Calculated properties

pristine (111) facet of Cu, ordered monolayer of the carboxylic acid C9H18O2 (R-COOH → RCOO* + ½ H2, R = octyl), packing density 5.21 molecules/nm², 2 per supercell by r²SCAN+rVV10 on rev-vdW-DF2 geometries (remark: this kind of calculation missed its lab check; such changes were mostly too negative) → Φ_coated − Φ_uncoated -1.12 eV
HfF4(100), ligand transfer F* + Hhfac → hfac* + HF, which hands hfac to a top Hf atom (originally bonded to 6 F), 1.52 nm² cell by transition-state theory on r²SCAN+rVV10 (remark: this method missed its lab check on barriers; the products lie above the transition state) → log10 of the rate constant (s⁻¹) from the adsorbed state at 150 °C 6.5, log10 of the rate constant (s⁻¹) from the adsorbed state at 250 °C 7.7, log10 of the rate constant (s⁻¹) from the adsorbed state at 350 °C 8.5
F-43m phase of SiGe with B-for-Si substitution at 6.25% of the Si positions (doping level 1.5×10²¹ cm⁻³), periodically doped ordered alloy, neutral impurities, r2SCAN cell parameters from before doping, excluding SOC by r2SCAN meta-GGA (remark: the same calculation in HSE06 missed its lab check) → hole optical effective mass 0.348 m₀, intraband plasma frequency 2.41 eV
MeOH adsorbed on bare θ-TaN(0001), ending in Ta, molecular adsorbate, areal density 1.12 nm⁻² by r²SCAN+rVV10 (remark: the surface is metastable, as it has a lower form; at best metastable, as a reacted form is lower in r2SCAN+rVV10) → shortest O(adsorbate)-Ta(surface) bond length 2.20 Å, maximum adsorption-induced C–O bond length change 0.028 Å, maximum adsorption-induced O–H bond length change 0.010 Å, maximum adsorption-induced C–H bond length change -0.007 Å
theta-aluminum(III) oxide, migration of the hydrogen interstitial, path: the lowest for long-range travel along one line, charge +1 by HSE06 hybrid DFT (remark: not checked against measurements) → lowest principal component of the activation elastic dipole tensor, transition state minus the orientation average of the ground state (positive if the crystal expands) -6.7 eV, intermediate principal value of the saddle-point elastic dipole tensor relative to the orientation-averaged ground state (positive = expansive) -0.7 eV, maximum eigenvalue of the elastic dipole difference P_saddle − ⟨P_gs⟩, with ⟨ ⟩ the average over orientations (positive = expansive) 0.8 eV
Σ3 (111)[1-10] symmetric tilt grain boundary in bcc W, stretched perpendicular to the GB plane at 0 K, in-plane lattice parameters fixed, bicrystal of 30 sites, 4.5 Å minimum width, GBs 14 Å apart, energy cutoff of 520 eV, strain measured from the undoped bicrystal length, tension taken as positive by RPBE → axial stress at an applied strain of 0% -0.2 GPa, axial stress at an applied strain of 3% 10.2 GPa, axial stress at an applied strain of 6% 19.1 GPa, axial stress at an applied strain of 9% 26.4 GPa, axial stress at an applied strain of 12% 31.7 GPa, axial stress at an applied strain of 15% 35.6 GPa
bare Ge(100) in the p(2×2) buckled-dimer reconstruction, reaction AsH3 → AsH2* + H*, cell footprint 1.28 nm² by rev-vdW-DF2//r²SCAN+rVV10 (remark: not checked against measurements) → ΔE_rxn (separated reactants → adsorbed products) -1.22 eV
baddeleyite-type hafnium(IV) oxide, magnesium replacing hafnium (MgHf), M_tot = 2 μ_B at q = +2, M_tot = 1 μ_B at q = +1 by HSE06 + one-dimensional multiphonon theory (remark: the same atoms are lower as another defect; the host also self-traps holes; from an extrapolated curve; such values missed their lab check badly, and real capture can be far faster) → σ_p(T = 300 K) for direct multiphonon capture of a hole at a defect of charge +1 1.9e-19 cm², σ_p(T = 150 K) for direct multiphonon capture of a hole at a defect of charge +1 5.3e-22 cm², σ_p(T = 450 K) for direct multiphonon capture of a hole at a defect of charge +1 2.6e-18 cm², nonradiative hole capture coefficient at 300 K, direct multiphonon emission, for a centre initially in charge state +1 1.3e-12 cm³/s, thermal activation energy of σ_p near 300 K, hole capture by the defect in charge state +1 0.19 eV
TiO2 (anatase, 12 f.u.) with 2 of the Ti sites occupied by Y and 1 of the O sites vacant, lowest in energy of the arrangements tried, cell shape and volume relaxed, space group P1, parent anatase cell axes with a ≤ b by PBEsol on r²SCAN+rVV10 geometries (remark: not checked against measurements) → site-averaged aa component of the Ti Born effective charge tensor 6.05 e, average Born effective charge of Ti along the b axis 5.27 e, average Born effective charge of Ti along the c axis 5.29 e, site-averaged aa component of the Y Born effective charge tensor 4.21 e, average Born effective charge of Y along the b axis 4.11 e, average Born effective charge of Y along the c axis 4.21 e
isolated neutral S–Kr atom pair, spin treatment: unrestricted, state: lowest found by scalar-relativistic r²SCAN → total spin squared ⟨S²⟩ at an interatomic distance of 1.8 Å 0.00, total spin squared ⟨S²⟩ at an interatomic distance of 2 Å 0.00, total spin squared ⟨S²⟩ at an interatomic distance of 2.2 Å 0.00, total spin squared ⟨S²⟩ at an interatomic distance of 2.4 Å 2.01, total spin squared ⟨S²⟩ at an interatomic distance of 2.6 Å 2.01, total spin squared ⟨S²⟩ at an interatomic distance of 2.8 Å 2.01
the aqueous cleavage of the Si-C bond of SiF3-CH2SiH3 (a cluster model of SiC or SiCO) by F⁻, 3 further explicit waters, etchant at 1 mol/L, associative path by LC-ωPBE-D3(BJ)/SMD//B3LYP-D4 (remark: this method missed its lab check; no saddle was found, so a constrained structure stands in for it; in ωB97M-V/SMD it lies below a neighboring minimum, so is no barrier from that side) → G(TS1) − G(separated reactants) for Si–F formation at 25 °C 33.3 kJ/mol
an extra Al atom in hydrogenated amorphous silicon carbonitride (SiCN:H) with 39% H, charge +1, Fermi level at mid-gap, mean over cells' lowest sites by r²SCAN+rVV10 on r²SCAN geometries (remark: not checked against measurements; the glass is a bond-switching model; the glass settled further in some cells) → solution energy relative to bulk Al 0.22 eV, solution energy relative to a free Al atom -3.51 eV
the gas-phase dissociation InH3(AsH3) → InH3 + AsH3 by PBE0-D3(BJ)//ωB97X-D3(BJ) (remark: not checked against measurements) → 0 K bond dissociation energy 0.35 eV
SiO2 on polar 4H-SiC surfaces, O atom (bonded to 2 Si at 1.62 to 1.63 Å with an angle of 147°; 3.2 Å from the defect's centre; 3.8 Å into the amorphous SiO2 from the interface at the Si face (0001) of 4H-SiC) at a Si dangling bond (backed by three O) (charge 0; spin moment 1 μB; 4.6 Å into the amorphous SiO2 from the interface at the Si face (0001) of 4H-SiC) in a stack by PBEsol ΔSCF on HSE06 geometries (remark: atoms' shifts narrowly missed their lab check; one small model of the interface) → contribution of initial-state effects to the oxygen 1s XPS shift compared with the same atom without the defect 0.01 eV, screening part of the defect-induced O 1s core-level shift (same atom, with vs. without the defect) -0.02 eV
gaseous ReOBr⁺, quartet, cation of: bromooxorhenium by ωB97X-D3(BJ) → harmonic frequency ω_1 (of 3 modes, lowest first) 148 cm^-1, harmonic frequency ω_2 (of 3 modes, lowest first) 335 cm^-1, harmonic frequency ω_3 (of 3 modes, lowest first) 1118 cm^-1
gas-phase reaction Hf(NH2)4 → Hf(NH2)3 + NH2 by CCSD(T)//PBE0-D3(BJ) (remark: not checked against measurements) → BDE_298 439.9 kJ/mol
first transition state in the aqueous cleavage of the Ga-O bond of Ga(OH)2(H2O)-OIn(OH)2(H2O) (a cluster model of an oxide of In, Ga, Zn or Sn, such as IGZO or ITO) by HF with H3O⁺, 3 further explicit waters, etchant at 1 mol/L, its parts already together, a path on which the metal first binds the new group; at this point: Ga-F forms by ωB97M-V/SMD//B3LYP-D4 → Ga(central)–O(leaving) Wiberg index 0.53, IAO partial charge of the central Ga 1.38 e, q_IAO(leaving O) -0.86 e, Wiberg bond order of the Ga–F bond being formed 0.15
m-zirconium(IV) oxide, nitrogen replacing oxygen (NO), charge 0, spin 1/2, on the O site with 3 Zr at a mean 2.09 Å, about C1 symmetry, nucleus: O with 4 Zr at 2.16 to 2.27 Å, 2.99 Å from the atom with the most spin, mean of 2 alike by HSE06 hybrid DFT (remark: this charge is never the stable one) → ¹⁷O HFC principal value A_ii (lowest in magnitude) -2.14 MHz, ¹⁷O HFC principal value A_ii (second largest in magnitude) -2.19 MHz, oxygen-17 hyperfine interaction tensor eigenvalue farthest from zero -8.93 MHz, core-polarization contribution to the ¹⁷O isotropic hyperfine coupling constant 1.60 MHz
wurtzite AlN doped with 25% La on the cation sites, with the dopants aligned in continuous columns along the c axis, no external stress, supercell composition Al36La12N48 by HSE06 on r²SCAN+rVV10 geometries (remark: this method missed its lab check) → calculated electronic band gap (counting any defect levels) 3.16 eV
bixbyite diindium trioxide, carbon replacing oxygen next to nitrogen replacing oxygen (CO–NO), charge +3, C1 symmetry, local vibrational mode: the 6th highest of 7 by r2SCAN meta-GGA → mode kinetic energy fraction on O at 1.35 Å from the defect's C 0.35, mode kinetic energy fraction on O at 1.32 Å from the defect's C 0.34, mode kinetic energy fraction on the defect N 0.20, mode kinetic energy fraction on the defect C 0.08, angle of the mode eigenvector to a ⟨110⟩ axis at the defect's nitrogen atom 5 degrees
4H-carborundum, phosphorus replacing silicon next to a carbon interstitial (P(Si)–C(i)), 4H polytype, charge +1, Cs symmetry, local vibrational mode: the 3rd highest of 4, an asymmetric Si-C-Si stretch by RPBE at r²SCAN's lattice (remark: the ground state's spin is unsure; may lie within the host's longitudinal optical band) → harmonic vibrational wavenumber 988 cm^-1
NH2-covered Si-terminated tetragonal MoSi2(112), 1.24 nm² of surface per periodic cell by RPBE//rev-vdW-DF2 (remark: not checked against measurements; the surface itself rearranges; at best metastable in rev-vdW-DF2) → average formation energy per adsorbate with respect to NH3 and H2 gases, 16.9 adsorbates/nm² 0.51 eV, average formation energy per adsorbate with respect to NH3 and H2 gases, 17.7 adsorbates/nm² 0.63 eV
low-density amorphous InGaZnO4 (5.24 g/cm³), Ga atom (bonded to 4 O; 3.04 Å from the defect) at an O vacancy holding two H (charge +2; as one H on metal and a hydroxyl; the missing O was bonded to 2 Ga and 1 Zn; nearest metals Ga at 1.7 Å, Ga at 1.9 Å, In at 4.0 Å, Ga at 4.0 Å and Zn at 4.2 Å) by HSE06 on r²SCAN geometries (remark: such values missed their lab check; a learned potential made the glass) → quadrupole interaction constant C_Q of the ⁷¹Ga nucleus -33.0 MHz
scission of chemisorbed SiH3SiH2 into adsorbed SiH3 and adsorbed SiH2 on CsCl-type RuSi(110) with Ru/Si termination by harmonic transition-state theory on RPBE//rev-vdW-DF2 → log₁₀(k_−1/s⁻¹), reverse step, per site with θ = 1 for each reacting adsorbate, T = 300 °C 7.3